First-principles data

PdTi2AsTe2 in R-3m, No. 166, (01-15) surface plane / r²SCAN / E_vac − EF 4.62 eV
Na2Mg2Hf4AgCdB10 in P3m1 / r²SCAN / weighted surface energy γ̄ (Wulff shape) 0.87 J m⁻² / Wulff area ratio A_{hkl}/A_total for the dominant form 69 % / flatness of the Wulff polyhedron 4.97 / elongation of the equilibrium morphology 1 / formation energy of a 5 nm nanoparticle -0.510 eV per atom